First-principles data

We ran PBEsol on the (11-20) surface of RbZnP (P63/mmc) (4.1 Å film) and found that its IP is 3.0 eV.